First-principles data

orthorhombic Nb4V2Si5 (No. 72) / anisotropic Eliashberg theory in r2SCAN / r2SCAN superconducting critical temperature from the anisotropic Eliashberg equations with any spin–orbit coupling (SOC) correction applied 3.7 K
orthorhombic Sr3Ni4Cu2P6 (No. 71) / anisotropic Eliashberg theory in r2SCAN / r2SCAN superconducting critical temperature from the anisotropic Eliashberg equations with any spin–orbit coupling (SOC) correction applied 1.6 K
B2 RuAl (Pm-3m), spin-orbit: if heavy / anisotropic Eliashberg theory in r2SCAN / r2SCAN superconducting critical temperature from the anisotropic Eliashberg equations with any spin–orbit coupling (SOC) correction applied 0.3 K
orthorhombic Sc2SiSe (No. 63) / anisotropic Eliashberg theory in r2SCAN / r2SCAN superconducting critical temperature from the anisotropic Eliashberg equations with any spin–orbit coupling (SOC) correction applied 0.0 K